{"formula": "orthorhombic InGa4P3Sb2", "sg": "Imm2, No. 44", "xc": "r2SCAN", "average volume per atom [Å^3/atom]": 24.5}
{"formula": "orthorhombic AuGe4", "sg": "Ccce, No. 68", "case": "ε_biax = -1.2% in the (010) plane", "xc": "HSE06", "density of states within about 0.2 eV of the Fermi energy [states/eV per atom]": 0.335, "strain energy [meV/atom]": 2.679, "average in-plane stress (tensile positive) [GPa]": -1.794}
{"formula": "triclinic C7H7IN2O", "sg": "P-1, No. 2", "xc": "vdW-DF3-opt2", "average volume per atom [Å^3/atom]": 11.2}
{"formula": "cubic Laves phase PuRh2", "xc": "PBEsol", "remark": "without LO-TO splitting", "maximum zone-center phonon frequency (no LO-TO splitting) [cm⁻¹]": 287}
{"formula": "CoPd5", "sg": "R32", "case": "at 3 GPa", "xc": "PBEsol", "relative volume change [%]": -1.404}
{"formula": "rhombohedral MgVH6", "sg": "R-3m, No. 166", "xc": "PBEsol", "magnetization M [Bohr magnetons per atom]": 0.02}
{"formula": "MnFeIr2Co2Pb2", "sg": "P-4m2", "xc": "PBEsol", "ΔH_f [eV atom⁻¹]": 0.33}
{"formula": "orthorhombic Pb2CdSnTe4", "sg": "Fmmm, No. 69", "xc": "AM05", "theoretical band gap [eV]": 0.00}